DFT results

Crystal  Functional  Remark  n-type Schottky barrier height [eV]  p-type Schottky barrier height [eV]
TiGe<sub>2</sub> on top of AlP(001)  r2SCAN with HSE06 band edges  this method failed a lab check: a barrier's change between two contacts on one III–V crystal; this method failed a lab check: a barrier's change between two nitrides or other such compounds on Si or Ge  0.441  1.82